First-principles data

- MnFeBr4 in R-3m, Te substituting for Br (next to 3 Mn), 1 in 16: r²SCAN (remark: doubtful: the cells may be in different spin or electronic states, so their differences needn't come from the stated change) electronic density of states near the Fermi level (within about 0.4 eV) 0.362 states/eV per atom, spin polarisation near the Fermi level -36.01 %